DFT results

β-silicon nitride, C_N–P_Si center, net charge 0, at the N lattice position having 3 Si atoms 1.73 to 1.74 Å away | DFT (r2SCAN) | average net Bader charge of 2 nitrogen atoms at a distance of 2.1 Å from the defect centre -2.25 e | N Bader charge (one atom, 2.2 Å from the defect center) -2.24 e | Si Bader charge (one atom, 2.3 Å from the defect center) 3.03 e | Si Bader charge (one atom, 2.4 Å from the defect center) 3.03 e | average net Bader charge of 2 nitrogen atoms at a distance of 3.0 Å from the defect centre -2.32 e | Si Bader charge (one atom, 3.0 Å from the defect center) 3.08 e
α-cristobalite SiO2(101) with 4.9 single silanols per nm², N atom (in a molecule with no bond to the surface; bonded to 2 C and Hf; accepting an H bond from O; one of 4 alike) of intact adsorbed Hf(NEt2)4, coverage 0.61 per nm² | r2SCAN on r2SCAN+rVV10 geometries (remark: at best metastable, as a reacted form is lower) | N Bader charge (ground state) -1.32 e | final-state Bader charge of N, including the core-hole charge -1.20 e | Bader electrons gained by the adsorbate upon core-hole creation (overestimates the charge transfer) 0.06 | range (max − min) of N 1s shifts over like atoms in the initial-state approximation 0.48 eV
amorphous HfO2 with 6.7 OH groups/nm², N atom (bonded to 3 C; one of 2 alike) of intact adsorbed 1,3-dimethylimidazol-2-ylidene, coverage = 0.84/nm2 | r2SCAN on r2SCAN+rVV10 geometries (remark: one small patch, and a learned potential made the glass) | N Bader charge (ground state) -1.33 e | final-state Bader charge of N, including the core-hole charge -1.21 e | Bader electrons gained by the adsorbate upon core-hole creation (overestimates the charge transfer) 0.13 | range (max − min) of N 1s shifts over like atoms in the initial-state approximation 0.06 eV
hexagonal gallium nitride, Sn_Ga, charge +1, atom: N with 3 Ga at 1.97 Å and 1 Sn at 2.05 Å, 2.1 Å from the defect | DFT (r2SCAN) | net Bader charge on N in the ground state -1.60 e | Δq_Bader(N) relative to the pristine bulk 0.01 e
pristine surface of amorphous InGaZnO4, N atom (bonded to 2 C and Hf, and to Zn of the surface) of intact adsorbed Hf(NMe2)4, coverage = 0.86/nm2 | r2SCAN on r2SCAN+rVV10 geometries (remark: one small patch, and a learned potential made the glass; partly dissociated, with a bond stretched by over 18%) | N Bader charge (ground state) -1.27 e | final-state Bader charge of N, including the core-hole charge -1.21 e | Bader electrons gained by the adsorbate upon core-hole creation (overestimates the charge transfer) 0.28
Mo(110), with half a layer of O in threefold hollows (2×1), N atom (bonded to 2 C and Sn, and to Mo of the surface; one of 2 alike) of intact adsorbed Sn(NMe2)4, coverage 0.89 per nm² | r2SCAN on r2SCAN+rVV10 geometries | N Bader charge (ground state) -1.21 e | final-state Bader charge of N, including the core-hole charge -1.18 e | Bader electrons gained by the adsorbate upon core-hole creation (overestimates the charge transfer) 0.51 | range (max − min) of N 1s shifts over like atoms in the initial-state approximation 0.14 eV
wurtzite aluminum nitride (P6_3mc, No. 186), B_Al–O_N center, charge +1, atom: N with 1 B at 1.53 Å and 3 Al at 1.96 to 1.98 Å, 1.5 Å from the defect | DFT (r2SCAN) | net Bader charge on N in the ground state -2.34 e | Δq_Bader(N) relative to the pristine bulk 0.06 e
gaseous (diethylamino)silane (SiH3(NEt2)), N atom (bonded to 2 C and Si), one molecule in free space | r2SCAN on r2SCAN+rVV10 geometries | N Bader charge (ground state) -1.56 e | final-state Bader charge of N, including the core-hole charge -1.34 e
clean C54-TiSi2(001), N atom (bonded to 2 C and Hf; one of 2 alike) of intact adsorbed Hf(NMe2)4, coverage = 0.64/nm2 | r2SCAN on r2SCAN+rVV10 geometries (remark: the thin slab distorts; the surface is metastable, as it has a lower form) | N Bader charge (ground state) -1.26 e | final-state Bader charge of N, including the core-hole charge -1.18 e | Bader electrons gained by the adsorbate upon core-hole creation (overestimates the charge transfer) 0.57
h-BN (P63/mmc), C on B's site, at the measured lattice, charge +1 | DFT (r2SCAN) | average net Bader charge of 3 nitrogen atoms at a distance of 1.4 Å from the defect centre -1.81 e | average net Bader charge of 6 boron atoms at a distance of 2.5 Å from the defect centre 2.22 e | average net Bader charge of 3 nitrogen atoms at a distance of 2.9 Å from the defect centre -2.21 e | average net Bader charge of 2 nitrogen atoms at a distance of 3.3 Å from the defect centre -2.22 e | B Bader charge (one atom, 3.6 Å from the defect center) 2.22 e
pristine GaAs(110), N atom (in C2H6N; bonded to 2 C, and to Ga of the surface) of the adsorbed product of the step Hf(NMe2)4 → Hf(NMe2)3* + NMe2*, coverage = 0.74/nm2 | r2SCAN on r2SCAN+rVV10 geometries (remark: the product may have lower forms) | N Bader charge (ground state) -1.27 e | final-state Bader charge of N, including the core-hole charge -1.19 e | Bader electrons gained by the adsorbate upon core-hole creation (overestimates the charge transfer) 0.29
clean Ru(0001), N atom (in C6H18HfN3; bonded to 2 C and Hf, and to Ru of the surface; one of 2 alike) of the adsorbed product of the step Hf(NMe2)4 → Hf(NMe2)3* + NMe2*, coverage = 0.99/nm2 | r2SCAN on r2SCAN+rVV10 geometries (remark: the product may have lower forms) | N Bader charge (ground state) -1.24 e | final-state Bader charge of N, including the core-hole charge -1.20 e | Bader electrons gained by the adsorbate upon core-hole creation (overestimates the charge transfer) 0.68